Compound, Space group, Case, Theory, Result, measured
Ba4Ta2O9, P-6, -, r2SCAN meta-GGA, formation energy per atom -3.2 eV atom⁻¹, -
Zr3Ni, Cmcm, -, r2SCAN meta-GGA, formation energy per atom -0.2 eV atom⁻¹, -
Nb3V2Ge3, P63/mcm, helium interstitial defect, r2SCAN meta-GGA, binding energy of a single interstitial He atom -2.34 eV; change in cell volume induced by one extra helium atom 4.5 Å^3; net cell magnetic moment change ΔM for one added He atom -0.82 Bohr magnetons, -
MnNi2Cu2, I4/mmm, -, DFT (PBEsol), cell volume per atom 11 Å³/atom, -
Hf3P2, Pnma, (201) surface plane, r2SCAN meta-GGA, WF 3.8 eV, -
Σ5(310) Cu boundary containing B and Ti solutes, -, -, DFT (PBE), GB energy -1.07 J/m²; mean solute segregation energy -1.26 eV per solute; ΔE_seg of the most weakly bound solute -1.19 eV; GB expansion 1.11 Å, -
CsRhPtPb2, Cccm, -, DFT (PBE), formation energy per atom -0.2 eV atom⁻¹, -
Rb2Li6Pd, P-3m1, -, r2SCAN meta-GGA, cell volume per atom 32 Å³/atom, -
TiCuGe2, P4/nmm, (112) surface plane, RPBE, E_ads(H) from RPBE -0.36 eV; E_ads(O) from RPBE -0.46 eV; hydrogen adsorption energy minus oxygen adsorption energy calculated with the RPBE functional 0.10 eV, -
TaIrTe4, Pmn21, -, r2SCAN+rVV10, net magnetic moment μ 0.0 Bohr magnetons per atom, -
KSiHS, P21/m, -, r2SCAN+rVV10, cell volume per atom 21 Å³/atom, -
Ca2PdPt, Fm-3m, (110) surface plane, DFT (PBE), surface formation energy 0.8 J/m², -
diamond-cubic Ge, Fd-3m, (100) surface, band alignment in G0W0 (on r2SCAN's bands), "E_vac − E_CBM (G0W0, most stable face) 4.29 eV", "Ge (diamond structure, Fd-3m): electron affinity 4 eV (298 K)"
Σ11(113) grain boundary in silver with co-segregated beryllium and yttrium, -, -, PBE, ideal work of adhesion 1.59 J/m²; GB expansion 0.850 Å, -
"InP: InP with 2 C and 2 O added, and 1 In and 1 P removed, in charge state −2, structure 640860", -, -, PBEsol, E − E_initial -0.23 eV, -
LaPd2Ge2, I4/mmm, -, r2SCAN meta-GGA, formation energy per atom -0.9 eV atom⁻¹, -
InTeI, P21/c, (100) surface plane, r2SCAN+rVV10, surface formation energy 0.1 J/m², -
BaGd3Pt4, Pmmn, -, BEEF-vdW, ρ 11.34 g/cm³; DOS at the Fermi level 0.67 per eV per atom, -
AuSb2Te4, R3m, -, r2SCAN+rVV10, net magnetic moment μ 0.0 Bohr magnetons per atom, -
Ba(BrO3)Br, Pnma, -, r2SCAN meta-GGA, formation energy per atom -1.2 eV atom⁻¹, -
CsCdP3O9, Pnma, -, "r2SCAN+U, scaled to measurement", r²SCAN+U emission energy Eem of Mn²⁺ 2.25 eV, -
BaIr2Al2, P4/nmm, -, r2SCAN meta-GGA, net magnetic moment μ 0.0 Bohr magnetons per atom, -
a hole in corundum Al2O3 at strains of −1% and −1%, -, -, HSE with exact exchange tuned to Koopmans' condition for each design, self-trapping energy 0.692 eV; hopping energy barrier ΔE_hop 0.124 eV; optical ionization energy 2.49 eV; energy remaining after the hole is removed 0.000 eV, -
Lu2MgS4, Fd-3m, -, HSE06 hybrid DFT, calculated min. direct gap 2.88 eV, -